Simulation summary

With r²SCAN, we obtain for Sr2Ag2Ga in C2/m an imaginary part of the dielectric constant due to interband transitions at 3 eV of 5.2 and an imaginary part of the dielectric constant due to interband transitions at 5 eV of 3.5.